{"formula": "Ga3AlNAs3", "sg": "Pmm2", "case": "Ti replacing Ga (site 3 of 3), 1 in 12", "xc": "r2SCAN", "substitution energy [eV]": -1.72}
{"formula": "NiNbGe2", "sg": "P4/nmm", "xc": "PBEsol", "V/N [Å³ per atom]": 14.6}
{"formula": "Ba4AgAuO4F2", "sg": "C2/m", "xc": "PBEsol", "formation energy from the elements [eV atom⁻¹]": -2.32}
{"formula": "Ti-Mn-Pt-Al compound TiMnPtAl", "sg": "F-43m", "xc": "PBEsol", "remark": "without LO-TO splitting", "highest-frequency Γ mode without LO–TO splitting [1/cm]": 326}
{"formula": "Sc-Ti-Pd compound ScTiPd6", "sg": "P4/mmm", "case": "neutral missing Pd atom (next to 8 Pd and 4 Ti), 32-atom cell", "xc": "r2SCAN", "average nearest-neighbor outward relaxation at the defect site [Å]": -0.054, "largest displacement magnitude among host-lattice atoms [Å]": 0.083}
{"formula": "copper arsenide Cu4As", "sg": "I4/m", "case": "(100)-oriented surface, 8.7 Å film", "xc": "BEEF-vdW", "DOS near E_F (about ±0.2 eV) [states/eV per atom]": 0.347}
{"formula": "Ag-Cu-In compound Ag2Cu2In", "sg": "R-3m", "case": "(10-11)-oriented surface, 10.0 Å film", "xc": "r2SCAN", "DOS near E_F (about ±0.2 eV) [states/eV per atom]": 0.279}
{"formula": "yttrium germanide Y5Ge3", "sg": "P6_3/mcm", "case": "As replacing Ge, 1 in 12", "xc": "PBEsol", "DOS near E_F (about ±0.4 eV) [states/eV per atom]": 0.660}
{"formula": "ordered Ta0.5Nb0.5W3", "sg": "Imm2", "case": "(010)-oriented surface, 6.7 Å film", "xc": "r²SCAN+SOC", "remark": "doubtful: it includes the strain energy of another functional's geometry", "surface formation energy [J/m^2]": 3.45}
{"formula": "Sc-Zr-Ru compound ScZr3Ru4", "sg": "R-3m", "case": "(10-10)-oriented surface, 6.6 Å film", "xc": "PBEsol", "work function [eV]": 3.60}
{"formula": "hafnium zinc nitride Hf3Zn3N", "sg": "Fd-3m", "case": "Pt replacing Zn (6-fold site), 1 in 12", "xc": "SG4", "remark": "doubtful: it includes the strain energy of another functional's geometry", "substitution energy [eV]": -1.59}
{"formula": "ReOF2", "case": "neutral missing Re atom in a sheet, 32-atom cell", "xc": "PBEsol", "remark": "doubtful", "work function [eV]": 7.00}
{"formula": "titanium antimonide Ti5Sb", "sg": "Cmmm", "case": "(010)-oriented surface, 19.5 Å film", "xc": "r²SCAN+SOC", "work function [eV]": 4.40}
{"formula": "Sr4BiTe2Br", "sg": "I4/mmm", "case": "(100)-oriented surface, 13.2 Å film", "xc": "HSE06", "ionization potential (IP) [eV]": 4.01}
{"formula": "Hf2PtS2Te4", "sg": "Cm", "xc": "PET-OMat-S (machine-learned potential)", "remark": "doubtful: it includes the strain energy of another functional's geometry", "formation energy from the elements [eV atom⁻¹]": -0.80}
{"formula": "MnV5Co8Ga2", "sg": "Amm2", "xc": "PBEsol", "remark": "doubtful: it relaxed to a cell whose proportions differ from the given one's by over 8%", "formation energy from the elements [eV atom⁻¹]": -0.20}
{"formula": "iron aluminum silicide FeAl3Si2", "sg": "I4cm", "case": "Mn replacing Fe, 1 in 4", "xc": "MS1", "DOS near E_F (about ±0.4 eV) [states/eV per atom]": 0.252}
{"formula": "rubidium potassium manganese fluoride RbKMnF6", "sg": "F-43m", "case": "(110)-oriented surface, 11.8 Å film", "xc": "vdW-DF-C09", "ionization potential (IP) [eV]": 6.66}
{"formula": "palladium bismuth antimonide Pd3Bi3Sb", "sg": "R-3", "case": "Au replacing Bi, 1 in 12", "xc": "vdW-DF-C09", "DOS near E_F (about ±0.4 eV) [states/eV per atom]": 0.455}
{"formula": "InSbSeTe2", "sg": "R-3m", "case": "two-dimensional structure, 2 layers", "xc": "rev-vdW-DF2", "E_vac − E_CBM [eV]": 4.59}
{"formula": "Zr-Au-Al compound ZrAu2Al", "sg": "P6_3/mmc", "case": "(10-10)-oriented surface, 3.8 Å film", "xc": "r2SCAN", "work function [eV]": 4.00}
{"formula": "La3PAs2", "sg": "Immm", "case": "(001) surface, 19.3 Å film", "xc": "PBEsol", "work function [eV]": 3.53}
{"formula": "ReB2-type RuB2", "case": "(10-10)-oriented surface, 5.0 Å film", "xc": "r²SCAN+rVV10", "work function [eV]": 5.00}
{"formula": "ordered Mg0.5Cd0.5S", "case": "(010) slab, about 13 Å thick", "xc": "PBEsol", "E_vac − E_CBM [eV]": 4.16}
{"formula": "wolframite-type GaTaO4", "sg": "P2/c", "xc": "Hartree-Fock+SOC", "shear modulus (VRH average) [GPa]": 115.2, "isotropic Young's modulus in the Voigt–Reuss–Hill (VRH) scheme [GPa]": 300.0, "polycrystalline Poisson's ratio ν (Hill average)": 0.302}
{"formula": "HfNbTi3C5", "sg": "I4mm", "case": "neutral C vacancy (next to 6 Ti), 50-atom cell, from the pure elements", "xc": "r²SCAN-L", "remark": "doubtful: it includes the strain energy of another functional's geometry", "E_form [eV]": 1.08}
{"formula": "scandium tantalum nitride ScTaN2", "sg": "P6_3/mmc", "case": "vanadium replacing Sc, 1 in 8", "xc": "PBEsol", "substitution energy [eV]": 2.89}
{"formula": "SnPtO4", "sg": "Cmmm", "xc": "HSE06", "theoretical E_g (direct) [eV]": 1.444}
{"formula": "Si2C", "sg": "Cm", "case": "N replacing C (site 1 of 4), 1 in 12", "xc": "GFN1-xTB (tight binding)", "DOS near E_F (about ±0.4 eV) [states/eV per atom]": 0.208}
{"formula": "Ni5GeSi", "sg": "P4/mmm", "case": "Sn replacing Ge, 1 in 4", "xc": "HSE06", "DOS near E_F (about ±0.4 eV) [states/eV per atom]": 0.191}
{"formula": "tantalum vanadium tin sulfide TaV2SnS8", "sg": "P2/m", "case": "Al replacing vanadium (site 2 of 2), 1 in 4", "xc": "HSE06+D3(BJ)", "remark": "doubtful: it includes the strain energy of another functional's geometry", "substitution energy [eV]": 0.87}
{"formula": "Sr2Cu", "sg": "C2/m", "case": "neutral O interstitial, 36-atom cell", "xc": "PBEsol", "DOS near E_F (about ±0.4 eV) [states/eV per atom]": 0.756}